First-principles data

1. a-InGaZnO4 (cooling rate 3 K/ps), In atom (bonded to 6 O at 2.09 to 2.37 Å), defect-free, quenched sample 7: r²SCAN (remark: such values missed their lab check, which had only other elements; a learned potential made the glass) ¹¹⁵In NQCC (C_Q) 126 MHz, EFG tensor asymmetry 0.85